With r2SCAN+rVV10, we obtain for C2/m CuAl(11-2) on I4/mmm Ba2ZnN2(110) a shortest interfacial contact distance of 1.90 Å and an interfacial dipole of 2.29 eV.

With r2SCAN+rVV10, we obtain for P4/mmm Ba2Nb5O9(001) on 6H SiC(10-10) a shortest interfacial contact distance of 1.68 Å and an interfacial dipole of -1.74 eV.

Calculations on K(110) on IrSb3(110) with r2SCAN+rVV10 yield a shortest interfacial contact distance of 3.22 Å.

Calculations on Pnma GeS(100) on Fd-3m C(111) with r2SCAN+rVV10 yield a shortest interfacial contact distance of 1.91 Å.

With r2SCAN+rVV10, we obtain for Fm-3m Ag(100) on Fm-3m LaP(100), fit 2 a shortest interfacial contact distance of 2.96 Å and an interfacial dipole of 0.964 eV.

With r2SCAN+rVV10, we obtain for Mg(0001) on Mg2PN3(100) a shortest interfacial contact distance of 2.11 Å and an interfacial dipole of 1.60 eV.

Calculations on P4/mmm TiAl(110) on Fm-3m BaO(100) with r2SCAN+rVV10 yield a shortest interfacial contact distance of 1.93 Å and an interfacial dipole of 3.34 eV.

With r2SCAN+rVV10, we obtain for Co2MnGe(100) on Al5C3N(0001) a shortest interfacial contact distance of 2.05 Å and an interfacial dipole of 0.967 eV.